First-principles data

amorphous gallium zinc oxide with an atomic Ga:Zn ratio of 5:1, Ga atom (bonded to 5 O at 1.84 to 2.09 Å), defect-free, melt-quenched sample 8 by r2SCAN with semicore states (remark: such values missed their lab check; a learned potential made the glass) → ⁷¹Ga C_Q -16.7 MHz